Simulation summary

In in place of one Si atom 1.4 Å below the Si-terminated NiSi2(111) surface by rev-vdW-DF2 (remark: metastable, as the impurity lies lower away from the site) => vertical offset of In above the highest atoms of the clean substrate -1.43 angstrom, In off-centering distance 0.01 angstrom, r(In–nearest Ni) 2.48 angstrom, r(In–nearest Si) 2.75 angstrom, QTAIM charge of In 0.44 e, maximum relaxation distance of any host atom 0.19 angstrom